DFT results

* hexagonal perovskite Ba3MgIr2O9: r²SCAN bulk modulus B0 121 GPa
* ordered Ta0.2Nb0.8C in Immm: r²SCAN heat of formation -0.6 eV atom⁻¹
* NaInCl3 in P21, temperature: 900, bands: hse06, carriers: electrons, doping: 19: strained cells' levels (r2SCAN, without spin-orbit coupling) electron deformation potential 1.5 eV
* AgGa2AsSe2 in I-4m2: HSE06 computed minimum direct band gap 0.87 eV